DFT results

Within PBEsol ΔSCF on HSE06 geometries, a Hf atom (bonded to 7 O at 1.92 to 2.77 Å; 3.2 Å from the defect's centre; 0.6 Å into the monoclinic HfO2 from the interface) at interstitial H (charge -1; 1.2 Å into the monoclinic HfO2 from the interface) in a stack of monoclinic HfO2(001)/amorphous SiO2 stack (remark: atoms' shifts narrowly missed their lab check; one small model of the interface; the frozen core made Hf's shifts 21% too large in test molecules) is found to have a Hf 4f core-level shift (CLS) referenced to the same atom in the defect-free cell of -0.30 eV, an initial-state component of the Hf 4f CLS vs. the same atom in the defect-free cell of -0.30 eV and a final-state contribution to the Hf 4f core-level shift relative to the same atom without the defect of 0.00 eV.